Simulation summary

| Formula | Symmetry | System | Theory | Remark | Result |
|---|---|---|---|---|---|
| K2NbCl6 | P-3m1, trigonal | neutral interstitial hydrogen, calculated in a cell of 27 atoms | rVV10 | - | near-Fermi-level density of states (DOS, window half-width ≈ 0.4 eV) 0.635 states/eV per atom |
| MnPd6Al | P4/mmm | neutral Pd vacancy (next to 4 Mn and 8 Pd), 32-atom cell | r²SCAN+rVV10 | - | near-Fermi-level density of states (DOS, window half-width ≈ 0.4 eV) 0.729 states/eV per atom; spin polarization near EF -3.70 %; total magnetization of the cell 18.36 μ_B; largest local magnetic moment (spin contribution) 4.250 μ_B |
| MgY3Pd4 | P4/mmm, tetragonal | - | SG4 | - | near-Fermi-level density of states (DOS, window half-width ≈ 0.4 eV) 0.527 states/eV per atom |
| BaAg2IrF8 | P2/m, monoclinic | - | vdW-DF-cx | - | near-Fermi-level density of states (DOS, window half-width ≈ 0.4 eV) 0.481 states/eV per atom; spin polarization near EF -35.66 %; largest local magnetic moment (spin contribution) 0.589 μ_B |
| IrAl3 | P63/mmc, hexagonal | bismuth atom occupying an iridium lattice site, dopant: Bi, 5.56% | hybrid DFT (HSE06) | - | near-Fermi-level density of states (DOS, window half-width ≈ 0.4 eV) 0.188 states/eV per atom |
| Ag6Cu5Al | Amm2, orthorhombic | neutral interstitial oxygen, calculated in a cell of 36 atoms | DFT (r2SCAN) | - | near-Fermi-level density of states (DOS, window half-width ≈ 0.4 eV) 0.273 states/eV per atom |
| SrFeRhAs2 | I-4m2 | neutral Sr vacancy, 25-atom cell | DFT (LDA) | - | near-Fermi-level density of states (DOS, window half-width ≈ 0.4 eV) 0.507 states/eV per atom |
| Ti12FeCo3 | C2/m | - | DFT (PBEsol) | - | near-Fermi-level density of states (DOS, window half-width ≈ 0.4 eV) 1.194 states/eV per atom; excess enthalpy over a mechanical mixture of Immm Ti3Fe and Immm Ti3Co 2.093 meV per atom |
| In2TeSe | R-3m, rhombohedral | - | optB88-vdW | - | near-Fermi-level density of states (DOS, window half-width ≈ 0.4 eV) 0.482 states/eV per atom |
| La2MnRh4Ge3 | P-4m2, tetragonal | neutral lanthanum vacancy, calculated in a cell of 30 atoms | DFT (PBEsol) | not the ground state | near-Fermi-level density of states (DOS, window half-width ≈ 0.4 eV) 0.619 states/eV per atom; spin polarization near EF -8.04 %; total magnetization of the cell 11.11 μ_B; largest local magnetic moment (spin contribution) 3.521 μ_B |
| La3YSb4 | Cmmm, orthorhombic | lutetium atom occupying an yttrium lattice site, substituted fraction x = 1/4 | DFT (PBEsol) | - | near-Fermi-level density of states (DOS, window half-width ≈ 0.4 eV) 0.198 states/eV per atom |
| Y4ZnSe3 | I4/mmm, tetragonal | neutral zinc vacancy, calculated in a cell of 32 atoms | r²SCAN+SOC | - | near-Fermi-level density of states (DOS, window half-width ≈ 0.4 eV) 0.434 states/eV per atom |
| USb2 | P4/nmm, tetragonal | lead atom occupying an antimony lattice site (8-fold site), substituted fraction x = 1/16 | DFT (PBEsol) | - | near-Fermi-level density of states (DOS, window half-width ≈ 0.4 eV) 2.182 states/eV per atom; total magnetization of the cell 0.000 μ_B; largest local magnetic moment (spin contribution) 1.780 μ_B |
| CoNi3Cu3 | R3m, rhombohedral | silver atom occupying a copper lattice site (next to 9 Cu and 3 Ni), dopant: Ag, 16.7% | rMS-RPBEl | - | near-Fermi-level density of states (DOS, window half-width ≈ 0.4 eV) 0.773 states/eV per atom; spin polarization near EF -59.03 %; total magnetization of the cell 7.793 μ_B; largest local magnetic moment (spin contribution) 1.872 μ_B |
| CuCo2Te4 | I41/amd, tetragonal | bromine atom occupying a tellurium lattice site, substituted fraction x = 1/16 | r²SCAN+SOC | - | near-Fermi-level density of states (DOS, window half-width ≈ 0.4 eV) 0.321 states/eV per atom |
| Ta2PdS6 | C2/m, monoclinic | zirconium atom occupying a tantalum lattice site, substituted fraction x = 1/6 | r²SCAN+D3(BJ) | - | near-Fermi-level density of states (DOS, window half-width ≈ 0.4 eV) 0.206 states/eV per atom |
| Sc2MnNi3 | P63/mmc | - | DFT (LDA) | - | near-Fermi-level density of states (DOS, window half-width ≈ 0.4 eV) 0.894 states/eV per atom; spin polarization near EF -19.64 %; largest local magnetic moment (spin contribution) 2.128 μ_B |
| Sn4Ge11Si | P3m1, trigonal | neutral germanium vacancy (site 1 of 11), calculated in a cell of 48 atoms | BEEF-vdW | - | near-Fermi-level density of states (DOS, window half-width ≈ 0.4 eV) 0.177 states/eV per atom |
| Ba8Pt2Pd3 | C2/m | neutral Pd vacancy (site 1 of 2), 26-atom cell | optB88-vdW | - | near-Fermi-level density of states (DOS, window half-width ≈ 0.4 eV) 0.552 states/eV per atom |
| bcc Sr | - | neutral interstitial hydrogen, calculated in a cell of 32 atoms | DFT (r2SCAN) | - | near-Fermi-level density of states (DOS, window half-width ≈ 0.4 eV) 1.394 states/eV per atom |
| alpha-Nb2C | Pnma, orthorhombic | - | DFT (r2SCAN) | - | near-Fermi-level density of states (DOS, window half-width ≈ 0.4 eV) 0.377 states/eV per atom |
| Ca2Cu4PtGe3 | P-4m2, tetragonal | - | optB88-vdW | - | near-Fermi-level density of states (DOS, window half-width ≈ 0.4 eV) 0.392 states/eV per atom |
| Ba9In4N | P-1, triclinic | zinc atom occupying an indium lattice site, substituted fraction x = 1/8 | hybrid DFT (HSE06) | - | near-Fermi-level density of states (DOS, window half-width ≈ 0.4 eV) 0.833 states/eV per atom |
| CaCu2AlS4 | I-42m, tetragonal | - | hybrid DFT (HSE06) | - | near-Fermi-level density of states (DOS, window half-width ≈ 0.4 eV) 0.289 states/eV per atom |
| Co4Cu7Al | Cm, monoclinic | neutral cobalt vacancy (next to 1 Al, 4 Co and 7 Cu), calculated in a cell of 36 atoms | optPBE-vdW | - | near-Fermi-level density of states (DOS, window half-width ≈ 0.4 eV) 0.795 states/eV per atom; spin polarization near EF -52.57 %; total magnetization of the cell 13.96 μ_B; largest local magnetic moment (spin contribution) 1.423 μ_B |
| W2TiSiC4 | P3m1, trigonal | nitrogen atom occupying a carbon lattice site (next to 4 W), substituted fraction x = 1/16 | DFT (r2SCAN) | doubtful: the average over energy may be far from the value at the Fermi level itself, and can even change the other way | near-Fermi-level density of states (DOS, window half-width ≈ 0.4 eV) 0.392 states/eV per atom |
| ZrNbMoIr | F-43m | - | vdW-DF3-opt2 | - | near-Fermi-level density of states (DOS, window half-width ≈ 0.4 eV) 0.512 states/eV per atom; G_Hill 94.67 GPa; Hill-averaged Young's modulus 248.0 GPa; c11 380.9 GPa; c12 136.0 GPa; c44 79.62 GPa |
| KZrTe2 | R3m, rhombohedral | antimony atom occupying a tellurium lattice site (site 2 of 2), substituted fraction x = 1/14 | HSEsol | - | near-Fermi-level density of states (DOS, window half-width ≈ 0.4 eV) 0.390 states/eV per atom |
| Y2MnIr4Si3 | P-4m2, tetragonal | lanthanum atom occupying an yttrium lattice site, substituted fraction x = 1/8 | DFT (r2SCAN) | not the ground state | near-Fermi-level density of states (DOS, window half-width ≈ 0.4 eV) 0.487 states/eV per atom; spin polarization near EF -6.05 %; total magnetization of the cell 14.38 μ_B; largest local magnetic moment (spin contribution) 3.675 μ_B |
| Cu2GeSe3 | P31m, trigonal | aluminum atom occupying a germanium lattice site, substituted fraction x = 1/6 | vdW-DF | - | near-Fermi-level density of states (DOS, window half-width ≈ 0.4 eV) 0.404 states/eV per atom |
| La3RhAg2In3 | P31m, trigonal | - | optB88-vdW | - | near-Fermi-level density of states (DOS, window half-width ≈ 0.4 eV) 0.900 states/eV per atom |
| CoAgAl2 | Cmme | - | r²SCAN+rVV10 | - | near-Fermi-level density of states (DOS, window half-width ≈ 0.4 eV) 0.169 states/eV per atom |